Calculated properties

r²SCAN predicts that Mg3Rh2Zn4 (C2/m, no. 12) (remark: metallic, and in good metals electrons carry most of the heat) has a ratio of bulk to shear moduli (K/G) of 2.65, a compressional wave velocity of 4.80 km/s, a shear-wave speed c_s of 2.40 km/s, a mean acoustic wave velocity of 2.70 km/s, a θ_D of 326 K and a glass limit of κ_lat of 0.88 W/(m K).
r²SCAN predicts that Cr2Co9Ni (P4/mmm, no. 123) has a cell volume per atom of 11.0 Å³/atom.
r²SCAN predicts that NbFe4Rh (F-43m, no. 216) has a cell volume per atom of 13.1 Å³/atom.
HSE gives Cs4Pa3Si4O17 (C2/m) a computed band-gap energy of 0.21 eV.
r2SCAN+SOC predicts that C14H28N2O4 (P-1, no. 2) has a hole-band spin splitting of 0.00 meV, a valence-band linear Rashba/Dresselhaus spin-splitting coefficient of 0.00 eV Å, a CB spin splitting of 0.00 meV and a conduction band spin splitting parameter α_c of 0.00 eV Å.
r²SCAN predicts that La2Pt4CuP3 (P-4m2, no. 115) has a ΔH_f of -1.04 eV/atom.
r²SCAN gives ZrCu4Al (P6/mmm, no. 191) an imaginary part of the interband dielectric function at 3 eV of 10 and an imaginary part of the interband dielectric function at 5 eV of 8.1.
r2SCAN+U predicts that PbNi3(P2O7)2 (P21/c) has a mean Bader effective charge Q_B of Pb of 1.57 e, a mean Bader effective charge Q_B of Ni of 1.44 e, a mean Bader effective charge Q_B of P of 3.88 e and a mean Bader effective charge Q_B of O of -1.53 e.